Crystal, Case, Functional, Result
GaN (gallium mononitride), "Li–Sn complex (Li_Ga–Sn_Ga), charge -1", r2SCAN, Bader charge of N (one atom 1.3 Å from the defect's centre) -1.61 e; Bader charge of N (one atom 2.1 Å from the defect's centre) -1.65 e; Bader charge of N (mean over 2 atoms 2.6 Å from the defect's centre) -1.61 e; Bader charge of N (mean over 2 atoms 3.1 Å from the defect's centre) -1.65 e; Bader charge of Ga (mean over 2 atoms 3.5 Å from the defect's centre) 1.61 e; Bader charge of N (one atom 3.5 Å from the defect's centre) -1.61 e
AlN (aluminium nitride), "Y–vacancy complex (Y_Al–Va_N), charge +3", r2SCAN, Bader charge of N (mean over 2 atoms 3.5 Å from the defect's centre) -2.39 e; Bader charge of N (one atom 5.0 Å from the defect's centre) -2.44 e
bare β-Si3N4 (10-10) surface, "N atom (bonded to 3 H, and to Si of the surface) of intact adsorbed NH3, coverage 0.76 per nm²", r2SCAN on r2SCAN+rVV10 geometries, "Bader charge of N (ground state) -1.45 e; Bader charge of N (with the core hole, counting its charge) -1.44 e; adsorbate's gain of Bader electrons with the core hole (which overstates the charge transfer) 0.16"